Computed values

Formula  Space group  System  Method  Atomic volume [Å3/atom]
In2NSb  R3m  +0.75% uniaxial strain along [11-20]  r2SCAN  24.2
CdZnTe2  R3m  -  PET-OMAD-S (machine-learned potential)  31.1